amorphous SiC:H (38 at.% Si, 38 at.% C and 24 at.% H, 2.109 g/cc)
functional: r2SCAN+rVV10
remark: a learned potential made the glass
optical dielectric constant: 5.43
static dielectric constant (electronic + ionic): 8.09

amorphous Sb36Te38Se26
functional: r2SCAN+rVV10
remark: a learned potential made the glass
harmonic specific heat at 100 K: 0.181 kJ/(kg K)
harmonic specific heat at 150 K: 0.201 kJ/(kg K)
harmonic specific heat at 200 K: 0.209 kJ/(kg K)
harmonic specific heat at 250 K: 0.213 kJ/(kg K)
harmonic specific heat at 300 K: 0.216 kJ/(kg K)
harmonic specific heat at 400 K: 0.218 kJ/(kg K)

amorphous Zr86Bi9Ti5 oxide
functional: r2SCAN+rVV10
remark: a learned potential made the glass; this method failed its lab check; its conductivities tend to be low
Allen–Feldman (AF) thermal conductivity at T = 300 K: 0.981 W/(m K)
α(300 K): 0.395 mm²/s

amorphous ZrTiMoSi (atomic ratio Zr:Ti:Mo:Si = 45:20:6:29)
functional: r2SCAN meta-GGA
remark: a learned potential made the glass
harmonic specific heat at 500 K: 0.374 kJ/(kg K)
harmonic specific heat at 600 K: 0.378 kJ/(kg K)

amorphous Al65Si35 oxynitride with 7% N
functional: r2SCAN+rVV10
remark: a learned potential made the glass
ρ: 2.865 g cm⁻³
Young modulus: 131.150 GPa
mean coordination of the cations: 4.329
average bond length d_avg: 1.759 angstrom
energy of formation: -2.945 eV/atom

amorphous SiC0.351 (2.487 g/cc)
functional: r2SCAN+rVV10
remark: a learned potential made the glass; this method failed its lab check; its conductivities tend to be low
Allen–Feldman (AF) thermal conductivity at T = 300 K: 0.806 W/(m K)
α(300 K): 0.438 mm²/s

amorphous Al2O3, substitutional Sn impurity at the Al site (SnAl), avg. over sites
functional: HSE06 hybrid DFT
remark: this method failed its lab check; a learned potential made the glass
U_eff = E(q+1) + E(q−1) − 2E(q) at q = 0: -0.45 eV

amorphous HfSiO4, substitutional Ag impurity at the Hf site (AgHf), EF = E_VBM, μ_Ag = E(fcc Ag), μ_Hf = E(hcp Hf), energies per atom, average over sites
functional: r2SCAN meta-GGA
remark: the same calculation in HSE06 failed its lab check; a learned potential made the glass
E_form for charge state 0: 12.29 eV
E_form for charge state -1: 12.88 eV
E_form for charge state -2: 14.20 eV
E_form for charge state -3: 15.86 eV

amorphous Hf–Sr–O–N (32.7 at.% Hf, 3.6 at.% Sr, 52.8 at.% O and 10.8 at.% N)
functional: r2SCAN meta-GGA
remark: a learned potential made the glass
total dielectric constant (electronic + ionic): 19.468

amorphous GeS (atomic ratio Ge:S = 16:84)
functional: r2SCAN+rVV10
remark: a learned potential made the glass; this method failed its lab check; its conductivities tend to be low
Allen-Feldman thermal conductivity at 100 K: 0.136 W/(m K)
Allen-Feldman thermal conductivity at 150 K: 0.148 W/(m K)
Allen-Feldman thermal conductivity at 200 K: 0.154 W/(m K)
Allen-Feldman thermal conductivity at 250 K: 0.158 W/(m K)
Allen-Feldman thermal conductivity at 400 K: 0.162 W/(m K)
Allen-Feldman thermal conductivity at 500 K: 0.163 W/(m K)

amorphous Hf–La–O (29.1 at.% Hf, 5.1 at.% La and 65.8 at.% O)
functional: r2SCAN+rVV10
remark: a learned potential made the glass
Cahill-Pohl minimum thermal conductivity at 300 K: 0.88 W/(m K)
high-temperature amorphous limit of thermal conductivity (Cahill–Pohl): 0.97 W/(m K)
vL: 4.64 km s⁻¹
shear wave velocity: 2.46 km s⁻¹

amorphous GeTeSe (atomic ratio Ge:Te:Se = 24:44:32)
functional: r2SCAN with HSE06's shift
remark: a learned potential made the glass; this method failed a lab check: Tauc gap, between like materials
calculated optical band gap (Tauc): 0.821 eV